At the DFT (PBEsol) level, MgCd2HgS4 (#121) ((001) plane strained biaxially by +0.5%) (remark: doubtful) shows a one-third of the trace of the high-frequency dielectric tensor of 6.311 and an orientationally averaged refractive index in the long-wavelength limit of 2.512.
According to TASK, Mg2NaAlTe4 (#121) has an electron effective mass of 0.66 mₑ.